{"formula": "the reaction AlCl2* + CuI* → AlCl2I* + Cu* on Al/Cu-terminated θ-CuAl2(101)", "xc": "rev-vdW-DF2", "remark": "the saddle is only one stage's, and another may be higher; DFT didn't follow the whole path", "copper-iodine distance in the activated complex (bond being broken) [Å]": 3.74, "d(Al–I) at the transition state for the incipient bond [Å]": 2.59, "abs(ν_imag) at the TS, rigid slab [cm⁻¹]": 13, "net atomic Bader charges summed over the adsorbate in the transition state [e]": -1.24, "zero-point energy contribution to the forward activation barrier [eV]": 0.00}